Calculated properties

hexagonal Nb<sub>2</sub>PN (P6<sub>3</sub>/mmc, hexagonal) | r²SCAN+rVV10 | energy of formation -1.0 eV per atom
Ca2Mg2GeSi (P4mm) | r²SCAN | energy of formation -0.6 eV per atom
CsAu (P63/mmc) | r²SCAN | energy of formation -0.4 eV per atom
tetragonal LiMg<sub>3</sub>InAl (P4mm, tetragonal) | r²SCAN | energy of formation -0.1 eV per atom
monoclinic SrLaBr<sub>5</sub> (Cc, monoclinic) | r²SCAN | energy of formation -2.3 eV per atom
monoclinic NaPO<sub>3</sub> (sodium metaphosphate) (P2<sub>1</sub>, monoclinic) | r²SCAN+rVV10 | energy of formation -2.4 eV per atom [lab value: (NaPO3)3 (Pnma): formation enthalpy -873 kcal/mol, or -2.52 eV/atom (298 K)]
monoclinic HfNI (hafnium nitride iodide) (P2<sub>1</sub>/m, monoclinic) | r²SCAN+D4 | energy of formation -1.5 eV per atom
gamma-manganese sulfide | r²SCAN+rVV10 | energy of formation -1.1 eV per atom [lab value: MnS (amorphous): formation enthalpy -51.1 kcal/mol, or -1.11 eV/atom (298 K, precipitated)]
Hg3GeSeS4 (P1) | r²SCAN | energy of formation -0.3 eV per atom
rhombohedral SrTiCl<sub>6</sub> (R3, rhombohedral) | r²SCAN+rVV10 | energy of formation -2.2 eV per atom
BC (F-43m) | r²SCAN | energy of formation 0.5 eV per atom
orthorhombic KPdTlAs<sub>2</sub> (Cmcm, orthorhombic) | r²SCAN+rVV10 | energy of formation -0.4 eV per atom